According to TM, trigonal CsPtO6I (P312, trigonal) has an energy of formation of -0.85 eV per atom.
According to GGA-PBEsol, hexagonal SrNiSe3 (P63mc, hexagonal) has an energy of formation of -0.81 eV per atom.
At the rev-vdW-DF2 level, trigonal HfMoVTe6 (P3m1, trigonal) shows an energy of formation of -0.37 eV per atom.
At the HSE level, rhombohedral Sc2FeVO6 (R3, rhombohedral) (remark: doubtful: it includes the strain energy of another functional's geometry) shows an energy of formation of -2.96 eV per atom.
At the PET-OMAD-S (machine-learned potential) level, orthorhombic MgRh4Ga3 (Cmmm, orthorhombic) shows an energy of formation of -0.73 eV per atom.
According to RPA@r²SCAN, trigonal HfVMo2N4 (P3m1, trigonal) has an energy of formation of -0.77 eV per atom.
According to r²SCAN, triclinic ordered Hg0.2Zn0.4Cd0.4S0.2Te0.8 (P1, triclinic) has an energy of formation of -0.52 eV per atom.
According to RPA@r²SCAN, orthorhombic Hf2InSi2 (Immm, orthorhombic) has an energy of formation of -0.33 eV per atom.
At the GGA-PBEsol level, BaMgAg2P2O8 (P-3) shows an energy of formation of -2.20 eV per atom.
According to TM, RuPt2Ni2Si5 (P4mm) (remark: doubtful: it includes the strain energy of another functional's geometry) has an energy of formation of -0.43 eV per atom.
According to LDA, HfZrTi2C2N2 (C2/m) (remark: doubtful: it includes the strain energy of another functional's geometry) has an energy of formation of -1.51 eV per atom.
According to r²SCAN, monoclinic Li6H2ClF3 (Cm, monoclinic) has an energy of formation of -1.99 eV per atom.
At the LDA level, RbZnBi (P4/nmm) shows an energy of formation of -0.24 eV per atom.
According to optB88-vdW, cubic AuGeSb (F-43m, cubic) has an energy of formation of 0.16 eV per atom.
At the AM05 level, orthorhombic V2Rh3Pt (Cmmm, orthorhombic) (remark: doubtful: it includes the strain energy of another functional's geometry) shows an energy of formation of -0.42 eV per atom.
At the PET-OMAD-S (machine-learned potential) level, rhombohedral KLiTlSb (R3m, rhombohedral) shows an energy of formation of -0.38 eV per atom.
According to HSE06+D3(BJ), C12H4F4Cl2O2 (P-1) (remark: doubtful: it includes the strain energy of another functional's geometry) has an energy of formation of -0.40 eV per atom.
At the GGA-PBEsol level, tetragonal Sr2Ag2MnO2Se2 (I4/mmm, tetragonal) shows an energy of formation of -1.46 eV per atom.
At the MACE-MPA-0 (machine-learned potential) level, monoclinic Sc6ZrSnO2 (Cm, monoclinic) shows an energy of formation of -1.36 eV per atom.
At the SOGGA level, V3Re2Al (P4/mmm) (remark: doubtful: it includes the strain energy of another functional's geometry) shows an energy of formation of -0.28 eV per atom.
At the MACE-MPA-0 (machine-learned potential) level, Nb2SSeTe2 (P3m1) (P3m1 order with 4% unlike pairs) (remark: doubtful: it includes the strain energy of another functional's geometry) shows an energy of formation of -0.68 eV per atom.
According to PET-OMat-S (machine-learned potential), tetragonal TiPt5P (P4/mmm, tetragonal) has an energy of formation of -0.70 eV per atom.
According to rSCAN, orthorhombic WTiTe4 (Cmm2, orthorhombic) (remark: doubtful: it includes the strain energy of another functional's geometry) has an energy of formation of -0.33 eV per atom.
At the GGA-PBEsol level, orthorhombic TaW7 (Cmmm, orthorhombic) shows an energy of formation of -0.05 eV per atom.